According to B3LYP-D4/C-PCM with no outer waters, the [Sc(H3SiO4)2(H2O)4]⁺ cation in water (octahedral, singlet, ligand bound by 2 O, protonated at O ×6; ligand, in any protonation state: silicate) has a min. Sc–O bond length (ligand O) of 1.967 angstrom, a maximum Sc–O distance to the ligand of 1.974 angstrom, a shortest Sc–OH2 bond length of 2.192 angstrom and a greatest scandium–oxygen bond length to an aqua ligand of 2.247 angstrom.